Calculated properties

1. Ni$_{x}$Cu$_{1-x}$WO$_{4}$ (x = 0.375) [P2/c], disordered solid solution: r²SCAN+U mean abs. μ$_{spin}$ in Cu spheres 0.69 μ_B, mean abs. μ$_{spin}$ in Ni spheres 1.70 μ_B
2. Cu2Zn0.25Co0.75GeS4 [I-42m], random alloy: r2SCAN mean abs. μ$_{spin}$ in Co spheres 2.24 μ_B
3. VCrO$_{3}$ [R$\bar{3}$c], disordered solid solution: r²SCAN+U mean abs. μ$_{spin}$ in V spheres 1.47 μ_B, mean abs. μ$_{spin}$ in Cr spheres 2.40 μ_B
4. La(Ru$_{1-x}$Pt$_{x}$)$_{2}$ (x = 0.25) [Fd$\bar{3}$m], disordered solid solution: r2SCAN mean abs. μ$_{spin}$ in Ru spheres 0.20 μ_B